First-principles data

## URuB4 (010) surface (#65), 14.0 Å film
r2SCAN+rVV10 results
electronic DOS in a window of about ±0.2 eV centered on the Fermi energy: 0.914 states/eV per atom

## Pt2CuIn4 (10-11) surface (#166), 11.0 Å film
DFT (LDA) results
electronic DOS in a window of about ±0.2 eV centered on the Fermi energy: 0.414 states/eV per atom

## PdNiP (100) surface (#129), 7.1 Å film
PBEsol+DMFT results
largest screened d-shell local moment in the paramagnetic phase: 0.056 Bohr magnetons
largest instantaneous d-shell magnetic moment: 1.002 Bohr magnetons
mass enhancement m*/m: 1.162

## chalcopyrite MgSiAs2 (#122), Rh substituting for Mg, 1 in 16
MACE-MPA-0 (machine-learned potential) results
energy of substitution: 1.35 eV